DFT results

compound & symmetry & case & method & remark & workfunction [eV] \\
\hline
Co3FePt(010) & P21/m, #11 & film 3.6 angstroms in thickness & r2SCAN & - & 4.58 \\
HfI6Na2 & - & neutral vacant Na site in a sheet, 36-atom supercell & PBEsol & - & 6.44 \\
BaO3RhSr(100) & C2/m, #12 & film 19.6 angstroms in thickness & HSE06 & doubtful & 2.55 \\
Al4Cr2Zr(101) & I4/mmm, #139 & film 3.9 angstroms in thickness & r2SCAN & - & 4.43 \\
ScZrP2 & R-3m & (11-20) surface, 9.2 Å film & r2SCAN & - & 3.82 \\
OSc3(10-10) & R-3c, #167 & film 8.1 angstroms in thickness & PBEsol & - & 3.06 \\
Ni3Rh(10-10) & P63/mmc, #194 & film 8.8 angstroms in thickness & r2SCAN & - & 4.79 \\
CaCuGaPd(11-20) & R3m, #160 & film 8.6 angstroms in thickness & HSE06 & - & 3.82 \\